Task: estimate the LDA result for YAgF4 (R-3m).
Answer: energy of formation -3.35 eV/atom

Task: estimate the GGA-PBE result for CoCuIn (P3m1).
Answer: volume 15.5 Å³/atom

Task: estimate the PET-MAD-S 1.6 (machine-learned potential) result for Mo2ZrHfN4 (P-6m2) (1 + 1 superlattice).
Answer: energy of formation -1.05 eV/atom

Task: estimate the HSE06 result for a sheet of MoS2.
Answer: electron affinity 4.01 eV

Q: What does HSE06@PBE give for a nanosheet of AsSbSe2Te?
A: The theoretical band gap is 1.28 eV.

Q: What does GGA-PBE give for Zn4MgHf (Pmma) (2 + 2 superlattice)?
A: The theoretical band gap is 0.00 eV.

Task: estimate the r²SCAN result for Ti2W2CN (Imm2).
Answer: density of states within about 0.4 eV of the Fermi level 0.651 states/eV per atom

Task: estimate the MACE-MPA-0 (machine-learned potential) result for InTaS2 (P-6m2).
Answer: energy of formation -0.88 eV/atom